Computed values

PET-MAD-S 1.6 (machine-learned potential) predicts that Ca2BrF3 in Pn-3m has a formation enthalpy of -3.42 eV per atom. PET-OMat-S (machine-learned potential) predicts that BeCd2HgTe4 in I-42m has a formation enthalpy of -0.35 eV per atom. DFT (r2SCAN) predicts that CaFe2Al3 in P4/mmm has a formation enthalpy of -0.15 eV per atom. hybrid DFT (HSE06) predicts that NbZr5C6 in P-3m1 has a formation enthalpy of -0.97 eV per atom. hybrid DFT (HSE06) gives SrGa2H2 in P-3m1 a formation enthalpy of -0.46 eV per atom. DFT (r2SCAN) gives AuPd2Sn2Sb in R-3m a formation enthalpy of -0.20 eV per atom. DFT (LDA) gives Sc4Ru3In in P4/mmm a formation enthalpy of -0.55 eV per atom. BEEF-vdW predicts that AlBAsSb in Pmm2 has a formation enthalpy of 0.18 eV per atom. DFT-PBEsol gives Rh5Co in P4/mmm a formation enthalpy of 0.03 eV per atom. r2SCAN+D3(BJ) gives Rb2Sb2STe3 in P1 (remark: doubtful: it includes the strain energy of another functional's geometry) a formation enthalpy of -0.65 eV per atom. HSE06+D3(BJ) predicts that copper metasilicate (CuSiO3) in Pmma (remark: not the ground state) has a formation enthalpy of -2.01 eV per atom. DFT (r2SCAN) predicts that CsRbBr2F2 in I4mm has a formation enthalpy of -2.02 eV per atom. revTPSS predicts that Mg3Au4Sn in Im-3m (remark: doubtful: it includes the strain energy of another functional's geometry) has a formation enthalpy of -0.43 eV per atom. SG4 gives WMoRuPt in Ama2 a formation enthalpy of -0.02 eV per atom. RPA@r2SCAN predicts that Nb2MoAu in Fm-3m has a formation enthalpy of 0.07 eV per atom. PET-MAD-S 1.6 (machine-learned potential) gives In4Al4NAs7 in R3m a formation enthalpy of -0.42 eV per atom. DFT-PBEsol gives CsLiAu2F8 in Imm2 a formation enthalpy of -1.69 eV per atom. DFT-PBEsol predicts that CaPbO2S in P4mm has a formation enthalpy of -1.55 eV per atom. DFT (r2SCAN) predicts that ordered Pt4NiZn0.5Hg0.5 in I4/mmm has a formation enthalpy of -0.15 eV per atom. hybrid DFT (HSE06) gives Zn2PS4 in I-42m (remark: doubtful: it includes the strain energy of another functional's geometry) a formation enthalpy of -0.39 eV per atom. r2SCAN+rVV10 predicts that CuAlSn in F-43m has a formation enthalpy of -0.05 eV per atom. RPA@r2SCAN predicts that Nb2Fe in P-3m1 has a formation enthalpy of 0.01 eV per atom. PET-MAD-S 1.6 (machine-learned potential) predicts that HfRuTe in F-43m has a formation enthalpy of -0.68 eV per atom. rev-vdW-DF2 gives MoTi3C4 in I4/mmm (remark: doubtful: it includes the strain energy of another functional's geometry) a formation enthalpy of -0.80 eV per atom.